Calculations on the gas-phase reaction [ZnMeCl]2 → 2 ZnMeCl with ωB97M-V//PBE0-D3(BJ) in PySCF (remark: not checked against measurements) yield an enthalpy of dissociation at 298 K of 75.6 kJ mol⁻¹.

Calculations on the gas-phase reaction [Mg(iPr)2]2 → 2 Mg(iPr)2 with CCSD(T)//PBE0-D3(BJ) (remark: not checked against measurements) yield an enthalpy of dissociation at 298 K of 116.7 kJ mol⁻¹.

Calculations on the gas-phase reaction [ZnMe(vinyl)]2 → 2 ZnMe(vinyl) with ωB97M-V//PBE0-D3(BJ) (remark: not checked against measurements; the dimer is a loose pair) yield an enthalpy of dissociation at 298 K of 30.7 kJ mol⁻¹, a ΔGr at 298 K and 1 bar of -18 kJ mol⁻¹, a ΔGr at 500 K and 1 bar of -54 kJ mol⁻¹ and a ΔGr at 700 K and 1 bar of -90 kJ mol⁻¹.

Calculations on the gas-phase reaction [Cu(iPr-fmd)]2 → 2 Cu(iPr-fmd) (iPr-fmd: N,N'-diisopropylformamidinato) with PBE0-D3(BJ) (remark: not checked against measurements; the functionals disagree widely) yield an enthalpy of dissociation at 298 K of 458.4 kJ mol⁻¹ and a reaction entropy at a temperature of 298 K and a pressure of 1 bar of 224 J/(mol K).

With CCSD(T)//PBE0-D3(BJ), we obtain for the gas-phase reaction [SnF2]2 → 2 SnF2 an enthalpy of dissociation at 298 K of 156.7 kJ mol⁻¹.

Calculations on the gas-phase reaction [ZnCl(NEtMe)]2 → 2 ZnCl(NEtMe) with CCSD(T)//PBE0-D3(BJ) (remark: not checked against measurements) yield an enthalpy of dissociation at 298 K of 204.9 kJ mol⁻¹.

With r2SCAN-D4//PBE0-D3(BJ), we obtain for the gas-phase reaction [InH2(vinyl)]2 → 2 InH2(vinyl) (remark: not checked against measurements) an enthalpy of dissociation at 298 K of 93.3 kJ mol⁻¹.

With CCSD(T)//PBE0-D3(BJ), we obtain for the gas-phase reaction [MgBr2]2 → 2 MgBr2 (remark: not checked against measurements) an enthalpy of dissociation at 298 K of 160.3 kJ mol⁻¹.

Calculations on the gas-phase reaction [AlMeCl2]2 → 2 AlMeCl2 with CCSD(T)//PBE0-D3(BJ) yield an enthalpy of dissociation at 298 K of 125.5 kJ mol⁻¹.

With ωB97M(2)//PBE0-D3(BJ), we obtain for the gas-phase reaction [In(NMe2)3]2 → 2 In(NMe2)3 (remark: not checked against measurements) an enthalpy of dissociation at 298 K of 204.3 kJ mol⁻¹.

Calculations on the gas-phase reaction [Y(tBu)3]2 → 2 Y(tBu)3 with ωB97M-V//PBE0-D3(BJ) (remark: not checked against measurements) yield an enthalpy of dissociation at 298 K of 193.8 kJ mol⁻¹, a ΔGr at 298 K and 1 bar of 120 kJ mol⁻¹, a ΔGr at 500 K and 1 bar of 71 kJ mol⁻¹ and a ΔGr at 700 K and 1 bar of 24 kJ mol⁻¹.

Calculations on the gas-phase reaction [Ta(NMe2)5]2 → 2 Ta(NMe2)5 with ωB97M-V//PBE0-D3(BJ) (remark: not checked against measurements; the dimer is a loose pair) yield an enthalpy of dissociation at 298 K of 29.5 kJ mol⁻¹, a ΔGr at 298 K and 1 bar of -26 kJ mol⁻¹, a ΔGr at 500 K and 1 bar of -68 kJ mol⁻¹ and a ΔGr at 700 K and 1 bar of -109 kJ mol⁻¹.

Calculations on the gas-phase reaction [Y(SiH3)3]2 → 2 Y(SiH3)3 with CCSD(T)//PBE0-D3(BJ) (remark: not checked against measurements) yield an enthalpy of dissociation at 298 K of 365.2 kJ mol⁻¹.

Calculations on the gas-phase reaction [Ca(NMe2)2]2 → 2 Ca(NMe2)2 with CCSD(T)//PBE0-D3(BJ) (remark: not checked against measurements) yield an enthalpy of dissociation at 298 K of 294.9 kJ mol⁻¹.

Calculations on the gas-phase reaction [La(OEt)3]2 → 2 La(OEt)3 with PBE0-D3(BJ) (remark: not checked against measurements) yield an enthalpy of dissociation at 298 K of 209.8 kJ mol⁻¹ and a reaction entropy at a temperature of 298 K and a pressure of 1 bar of 245 J/(mol K).

Calculations on the gas-phase reaction [Ca(OiPr)2]2 → 2 Ca(OiPr)2 with PBE0-D3(BJ) (remark: not checked against measurements) yield an enthalpy of dissociation at 298 K of 249.7 kJ mol⁻¹ and a reaction entropy at a temperature of 298 K and a pressure of 1 bar of 241 J/(mol K).